{"compound": "Sb4SeTe5", "space_group": "P2/m", "method": "B3LYP", "theoretical band gap [eV]": 0.72}
{"compound": "CdGe2La8Mg5", "space_group": "I4/mmm, no. 139", "method": "GGA-PBEsol", "formation energy per atom [eV/atom]": -0.30}
{"compound": "Cd2P2Ra(11-20) slab", "space_group": "P-3m1, no. 164", "system": "6.6 Å thick film", "method": "N12-SX", "ionisation energy [eV]": 3.86}
{"compound": "Ba2Au2SnAs", "space_group": "P-6m2", "system": "neutral As vacancy, 24-atom cell, from the pure elements", "method": "WC", "remark": "doubtful: it includes the strain energy of another functional's geometry", "formation enthalpy [eV]": 2.55}
{"compound": "TiNb2Ga2", "space_group": "P4/mbm", "system": "(101) surface, 12.4 Å film", "method": "optB88-vdW", "remark": "doubtful: it includes the strain energy of another functional's geometry", "surface energy per unit area [J/m^2]": 2.28}
{"compound": "Al3GaS2Se4", "space_group": "P1", "method": "r²SCAN", "hole eff. mass (directional harmonic avg.) [mₑ]": 1.219, "VRH shear modulus G [GPa]": 22.34, "Hill-averaged Young's modulus [GPa]": 54.69, "energy of mixing ΔE_mix (reference states: Ga2SSe2 and Al2SSe2, both in space group Imm2) [meV per atom]": 1.799, "Poisson's ratio (Hill)": 0.224, "longitudinal acoustic velocity (polycrystalline average) [km/s]": 4.163}
{"compound": "Al2PdPt8", "space_group": "C2/m, no. 12", "method": "HSE", "theoretical band gap [eV]": 0.00}
{"compound": "CMo2", "space_group": "P-31m, no. 162", "system": "Ti incorporated on the Mo sublattice, 1/18 substitution", "method": "GGA-PBEsol", "mean density of states in a window of roughly ±0.4 eV centred on E_F [states/eV per atom]": 0.606}
{"compound": "PdPt2Ta", "space_group": "Pmmn, no. 59", "system": "Hf incorporated on the Ta sublattice, 1/8 substitution", "method": "r²SCAN", "unit-cell parameter a [Å]": 4.574, "lattice constant b [Å]": 5.563, "unit-cell parameter c [Å]": 4.877, "⟨d_NN⟩ (dopant site, 12-fold coordination) [Å]": 2.820, "volume change per atom [%]": 0.512}
{"compound": "Sc2SnN", "system": "(11-20) film, about 10 Å thick (on the ordered crystal's own axes), with Lu for the outermost Sc", "method": "HSE", "theoretical band gap [eV]": 0.00}
{"compound": "AgF2Na", "space_group": "R-3m, no. 166", "system": "Hg incorporated on the Na sublattice, 1/7 substitution", "method": "GGA-PBEsol", "remark": "doubtful", "total spin moment m_s of the cell [Bohr magnetons]": 0.407, "highest spin magnetic moment among all atomic sites [Bohr magnetons]": 0.087}
{"compound": "Na2AgCl3", "space_group": "C2/m", "system": "Zn substituting for Ag, 1 in 5", "method": "LDA", "remark": "doubtful: the run may have ended in a false, metastable or unconverged electronic or spin state", "total spin moment m_s of the cell [Bohr magnetons]": 0.000, "highest spin magnetic moment among all atomic sites [Bohr magnetons]": 0.000}
{"compound": "Ag3Ba2O6Sr", "space_group": "C2/m, no. 12", "method": "MACE-MPA-0 (machine-learned potential)", "bulk modulus B [GPa]": 73}
{"compound": "monazite-type CaO4Se", "space_group": "P2_1/c, no. 14", "system": "neutral vacant Ca site, supercell of 24 atoms", "method": "mTASK", "total spin moment m_s of the cell [Bohr magnetons]": 2, "highest spin magnetic moment among all atomic sites [Bohr magnetons]": 0.583}
{"compound": "BiIn2Ni3", "space_group": "P-6m2, no. 187", "system": "neutral antisite Ni on the Bi sublattice, supercell of 36 atoms", "method": "r²SCAN", "mean outward displacement of first-shell atoms from the defect site [Å]": -0.036, "maximum host-atom displacement [Å]": 0.314}
{"compound": "Br2CsF2Rb(100) slab", "space_group": "I4mm, no. 107", "system": "4.2 Å thick film", "method": "r²SCAN", "surface energy per unit area [J/m^2]": 0.22}